| crystal | case | method | remark | result |
|---|---|---|---|---|
| InGaZnO4 in a low-density amorphous state at 4.75 g/cm³ | Zn atom (bonded to 4 O at 1.85 to 2.05 Å), defect-free, melt-quenched sample 8 | HSE06 on r2SCAN geometries | such values missed their lab check; a learned potential made the glass | C_Q (e²qQ/h) of ⁶⁷Zn 31.8 MHz |
| amorphous Ga-Zn oxide (Ga:Zn = 1:2) | Zn atom (bonded to 4 O; 3.98 Å from the defect) at interstitial H (charge -1; as H on metal; nearest metals Zn at 1.6 Å, Zn at 1.8 Å, Ga at 2.8 Å, Ga at 2.9 Å and Ga at 3.1 Å) | HSE06 on r2SCAN geometries | such values missed their lab check; a learned potential made the glass; usually not the lowest form at this charge | C_Q (e²qQ/h) of ⁶⁷Zn 23.6 MHz |
| amorphous InGaZnO_x (In/Ga/Zn molar ratio 1/3/6) | Zn atom (bonded to 4 O; 3.43 Å from the defect) at an O vacancy holding two H (charge +2; as one H on metal and a hydroxyl; the missing O was bonded to 1 Ga and 3 Zn; nearest metals Ga at 1.7 Å, Zn at 2.0 Å, Zn at 2.1 Å, Zn at 2.4 Å and Ga at 3.3 Å) | r²SCAN | such values missed their lab check; a learned potential made the glass; includes a lasting rearrangement of the glass | C_Q (e²qQ/h) of ⁶⁷Zn 18.4 MHz; asymmetry parameter η of the electric field gradient tensor 0.45 |
| amorphous InGaZnO_x (In/Ga/Zn molar ratio 1/2/1) | Zn atom (bonded to 5 O at 2.01 to 2.10 Å), defect-free, melt-quenched sample 3 | HSE06 on r2SCAN geometries | such values missed their lab check; a learned potential made the glass | C_Q (e²qQ/h) of ⁶⁷Zn 17.9 MHz |
| amorphous ternary oxide containing indium and zinc in a mole ratio of 5 to 1 | Zn atom (bonded to 4 O; 2.63 Å from the defect) at interstitial H (charge +1; as a hydroxyl; nearest metals Zn at 2.6 Å, In at 2.7 Å, Zn at 2.8 Å, In at 2.9 Å and In at 3.2 Å) | HSE06 on r2SCAN geometries | such values missed their lab check; a learned potential made the glass | C_Q (e²qQ/h) of ⁶⁷Zn -16.6 MHz |
| amorphous InGaZnO_x (In/Ga/Zn molar ratio 1/3/2) | Zn atom (bonded to 4 O at 1.89 to 2.07 Å), defect-free, melt-quenched sample 7 | HSE06 on r2SCAN geometries | such values missed their lab check; a learned potential made the glass | C_Q (e²qQ/h) of ⁶⁷Zn -19.1 MHz |
| amorphous InGaZnO_x (In/Ga/Zn molar ratio 1/1/4) | Zn atom (bonded to 4 O; 3.86 Å from the defect) at an O vacancy (charge 0; the missing O was bonded to 4 Zn; nearest metals Zn at 1.7 Å, Zn at 1.8 Å, Zn at 2.0 Å, Zn at 2.1 Å and Zn at 2.8 Å) | r²SCAN | such values missed their lab check; a learned potential made the glass | C_Q (e²qQ/h) of ⁶⁷Zn 21.5 MHz; asymmetry parameter η of the electric field gradient tensor 0.85 |
| amorphous ternary oxide containing gallium and zinc in a mole ratio of 1 to 5 | Zn atom (bonded to 4 O; 3.85 Å from the defect) at an O vacancy (charge 0; the missing O was bonded to 1 Ga and 2 Zn; nearest metals Ga at 1.6 Å, Zn at 1.6 Å, Zn at 1.7 Å, Zn at 3.2 Å and Ga at 3.3 Å) | HSE06 on r2SCAN geometries | such values missed their lab check; a learned potential made the glass | C_Q (e²qQ/h) of ⁶⁷Zn -18.2 MHz |
| amorphous ternary oxide containing indium and zinc in a mole ratio of 1 to 3 | Zn atom (bonded to 4 O at 1.89 to 2.04 Å) (the higher in coupling of 2 such), defect-free, melt-quenched sample 3 | LAK on r2SCAN geometries | such values missed their lab check; a learned potential made the glass | C_Q (e²qQ/h) of ⁶⁷Zn -19.1 MHz |
| amorphous In-Ga-Zn oxide (In:Ga:Zn = 4:2:3) | Zn atom (with a share of the trapped electrons; neighbours O at 1.86, 2.00 and 2.21 Å; nearest metal In at 2.60 Å; 1.64 Å from the defect) at an O vacancy holding one H (charge -1; as H on metal; the missing O was bonded to 1 In, 1 Ga and 2 Zn; nearest metals Zn at 1.6 Å, In at 2.0 Å, In at 2.2 Å, Zn at 2.3 Å and Ga at 3.0 Å) | r²SCAN | such values missed their lab check; a learned potential made the glass; it may ionize in a larger cell; metals trap two of the electrons, and in HSE06 such forms are almost never as stable as charge +1; the sign means little, as η is near 1 | C_Q (e²qQ/h) of ⁶⁷Zn -26.4 MHz; asymmetry parameter η of the electric field gradient tensor 0.88 |
| amorphous ternary oxide containing indium and zinc in a mole ratio of 1 to 1 | Zn atom (bonded to 4 O at 1.93 to 2.06 Å), defect-free, melt-quenched sample 3 | HSE06 on r2SCAN geometries | such values missed their lab check; a learned potential made the glass | C_Q (e²qQ/h) of ⁶⁷Zn -15.5 MHz |
| amorphous Ga-Zn oxide (Ga:Zn = 5:1) | Zn atom (bonded to 4 O; 2.85 Å from the defect) at an O vacancy (charge +2; the missing O was bonded to 3 Ga and 1 Zn; nearest metals Ga at 2.1 Å, Ga at 2.3 Å, Ga at 2.8 Å, Zn at 2.9 Å and Ga at 3.1 Å) | HSE06 on r2SCAN geometries | such values missed their lab check; a learned potential made the glass; includes a lasting rearrangement of the glass | C_Q (e²qQ/h) of ⁶⁷Zn 24.8 MHz |
| amorphous InGaZnO_x (In/Ga/Zn molar ratio 1/1/2) | Zn atom (bonded to 4 O; to 5 O without the defect; 3.99 Å from the defect) at an O vacancy holding two H (charge 0; as two H on metals; the missing O was bonded to 2 In and 2 Zn; nearest metals Zn at 2.1 Å, Zn at 2.2 Å, In at 2.2 Å, In at 2.5 Å and Zn at 3.5 Å) | r²SCAN | such values missed their lab check; a learned potential made the glass | C_Q (e²qQ/h) of ⁶⁷Zn -18.3 MHz; asymmetry parameter η of the electric field gradient tensor 0.51 |
| amorphous In-Ga-Zn oxide (In:Ga:Zn = 2:2:1) | Zn atom (bonded to 4 O at 1.94 to 2.10 Å), defect-free, quenched sample 1 | HSE06 on r2SCAN geometries | such values missed their lab check; a learned potential made the glass; the sign means little, as η is near 1 | C_Q (e²qQ/h) of ⁶⁷Zn -12.1 MHz |
| amorphous In-Ga-Zn oxide (In:Ga:Zn = 3:1:1) | Zn atom (bonded to 5 O at 1.98 to 2.11 Å), defect-free, quenched sample 2 | r²SCAN | such values missed their lab check; a learned potential made the glass | C_Q (e²qQ/h) of ⁶⁷Zn 16.7 MHz; asymmetry parameter η of the electric field gradient tensor 0.40 |
| amorphous ternary oxide containing indium and zinc in a mole ratio of 1 to 5 | Zn atom (bonded to 4 O; 3.08 Å from the defect) at an O vacancy (charge 0; the missing O was bonded to 1 In and 3 Zn; nearest metals Zn at 1.6 Å, Zn at 1.7 Å, In at 2.2 Å, Zn at 2.6 Å and Zn at 3.1 Å) | r²SCAN | such values missed their lab check; a learned potential made the glass | C_Q (e²qQ/h) of ⁶⁷Zn 19.1 MHz; asymmetry parameter η of the electric field gradient tensor 0.53 |
| amorphous InGaZnO_x (In/Ga/Zn molar ratio 3/1/2) | Zn atom (bonded to 4 O; 2.30 Å from the defect) at interstitial H (charge -1; as a hydroxyl; nearest metals Zn at 2.3 Å, Zn at 2.5 Å, In at 2.8 Å, In at 2.8 Å and Zn at 2.9 Å) | r²SCAN | such values missed their lab check; a learned potential made the glass; it may ionize in a larger cell; metals trap two of the electrons, and in HSE06 such forms are almost never as stable as charge +1 | C_Q (e²qQ/h) of ⁶⁷Zn 17.9 MHz; asymmetry parameter η of the electric field gradient tensor 0.80 |
| amorphous In-Ga-Zn oxide (In:Ga:Zn = 2:1:3) | Zn atom (bonded to 4 O at 1.98 to 2.06 Å), defect-free, quenched sample 1 | r2SCAN with semicore states | such values missed their lab check; a learned potential made the glass | C_Q (e²qQ/h) of ⁶⁷Zn 15.1 MHz |
| amorphous InGaZnO_x (In/Ga/Zn molar ratio 2/1/1) | Zn atom (bonded to 4 O at 1.92 to 2.06 Å), defect-free, melt-quenched sample 6 | HSE06 on r2SCAN geometries | such values missed their lab check; a learned potential made the glass | C_Q (e²qQ/h) of ⁶⁷Zn 13.6 MHz |
| amorphous InGaZnO_x (In/Ga/Zn molar ratio 2/1/2) | Zn atom (bonded to 4 O at 1.92 to 2.03 Å), defect-free, melt-quenched sample 1 | HSE06 on r2SCAN geometries | such values missed their lab check; a learned potential made the glass | C_Q (e²qQ/h) of ⁶⁷Zn -20.7 MHz |
| amorphous InGaZnO_x (In/Ga/Zn molar ratio 5/1/6) | Zn atom (bonded to 4 O at 1.95 to 1.99 Å), defect-free, melt-quenched sample 4 | LAK on r2SCAN geometries | such values missed their lab check; a learned potential made the glass; the sign means little, as η is near 1 | C_Q (e²qQ/h) of ⁶⁷Zn 13.6 MHz |
| amorphous InGaZnO_x (In/Ga/Zn molar ratio 4/1/1) | Zn atom (bonded to 5 O; 2.44 Å from the defect) at an O vacancy holding one H (charge +1; as H on metal; the missing O was bonded to 2 In, 1 Ga and 1 Zn; nearest metals In at 2.1 Å, Ga at 2.1 Å, In at 2.2 Å, Zn at 2.4 Å and Zn at 3.4 Å) | LAK on r2SCAN geometries | such values missed their lab check; a learned potential made the glass | C_Q (e²qQ/h) of ⁶⁷Zn -37.3 MHz |
| amorphous InGaZnO_x (In/Ga/Zn molar ratio 5/1/3) | Zn atom (bonded to 4 O; 3.56 Å from the defect) at interstitial H (charge -1; as H on metal; nearest metals In at 1.8 Å, Zn at 1.9 Å, In at 2.7 Å, Zn at 2.8 Å and Zn at 3.6 Å) | r²SCAN | such values missed their lab check; a learned potential made the glass; usually not the lowest form at this charge | C_Q (e²qQ/h) of ⁶⁷Zn -20.5 MHz; asymmetry parameter η of the electric field gradient tensor 0.17 |